Simulation summary

TaGe2 (P6222), (10-11) surface; r²SCAN; specific surface energy: 1.44 J m-2
CuHg2InS4 (I-4), (110) surface; r²SCAN+rVV10; specific surface energy: 0.56 J m-2